With DFT-r2SCAN, we obtain for the 12 Zn atoms in amorphous Ga-Zn oxide (Ga:Zn = 5:1) (defect-free, quenched sample 3) (remark: such values missed their lab check; a learned potential made the glass) an average absolute nuclear quadrupole coupling constant C_Q of ⁶⁷Zn across all sites of 19.6 MHz, a mean absolute value of C_Q (e²qQ/h) for ⁶⁷Zn in the 7 ZnO4 polyhedra of 19.4 MHz and a mean absolute value of C_Q (e²qQ/h) for ⁶⁷Zn in the 4 ZnO5 polyhedra of 19.4 MHz. Calculations on the 36 Zn atoms in a-In–Ga–Zn–O with cation ratio In:Ga:Zn = 2:1:3 (melt-quench model no. 5, without defects) with HSE06 on r2SCAN geometries (remark: such values missed their lab check; a learned potential made the glass) yield an average absolute nuclear quadrupole coupling constant C_Q of ⁶⁷Zn across all sites of 21.9 MHz, a mean absolute value of C_Q (e²qQ/h) for ⁶⁷Zn in the 29 ZnO4 polyhedra of 21.3 MHz and a mean absolute value of C_Q (e²qQ/h) for ⁶⁷Zn in the 6 ZnO5 polyhedra of 19.3 MHz.